First-principles data

Within DFT (r2SCAN), Hf2 Si5 Zr3 in Cmcm, orthorhombic is found to have a formation energy per atom of -0.93 eV atom⁻¹.